DFT results

an optimally tuned hybrid with spin-orbit coupling run on layered perovskite NaLaTiO4 finished: calculated band gap = 4.82 eV
r²SCAN run on LaPt (space group Cmcm) finished: calculated band gap = 0.00 eV; vs measured: band gap = 0 eV (a metal, no gap)